Computed values

Within r²SCAN+rVV10, a surface F atom (bonded to 2 Hf; 3.1 Å below the adsorbate-free surface's top heavy atom) beside intact adsorbed TaCl5 on HfO₂(1̄11) (monoclinic, fluorinated, F coverage 18.3 nm⁻²) (surface coverage 0.76 nm⁻²) (remark: the surface is metastable, as it has a lower form; partly dissociated, with a bond stretched by over 18%; a bond of the surface opens) is found to have a length of the shortest fluorine–hafnium bond of 2.06 Å and a distance from F to its farthest bonded Hf neighbor of 2.07 Å.